Calculated properties

vdW-DF2 predicts that CH₃ adsorbate on the clean (111) surface of copper (coverage 1.14 per nm², intact) has a shortest bond from adsorbate C to surface Cu of 2.04 Å. r2SCAN+rVV10 predicts that C₂H₆ on clean Cu₂O(111) (coverage 0.81 per nm², intact) has a shortest bond from adsorbate C to surface Cu of 2.29 Å, a shortest bond from adsorbate H to surface Cu of 1.85 Å, a largest change in C-H bond length on adsorption of 0.030 Å and a largest change in C-C bond length on adsorption of -0.002 Å.